Calculated properties

[r2SCAN molecular dynamics] hydroxylated monoclinic HfO2(-111), with 2.3 terminal OH and 2.3 bridging OH per nm², then modified (added HCl: 0.8 per nm²), recoil ejection of HfCl from the surface, kick along the outward normal to the group HfCl as a whole, which has 6 Hf-O bonds to the surface and whose Hf lies 2.41 Å below the highest atom, 1.31 nm² cell at 0 K (remark: not checked against measurements; may be off, as the trajectory didn't conserve energy well; it passes close to another atom; the threshold for a recoil of one of its atoms alone could be quite different): threshold recoil energy for ejection of Hf as HfClO(OH) = 14.5 eV